DFT results

According to DFT-r2SCAN, cubic F6Fr2HgNa (Fm-3m, cubic) has an imaginary part of the interband dielectric function at 0.5 eV of 0.08, an imaginary part of the interband dielectric function at 0.75 eV of 0.00, an imaginary part of the interband dielectric function at 1 eV of 0.00, an imaginary part of the interband dielectric function at 1.25 eV of 0.28, an imaginary part of the interband dielectric function at 1.5 eV of 0.73 and an imaginary part of the interband dielectric function at 2 eV of 0.70.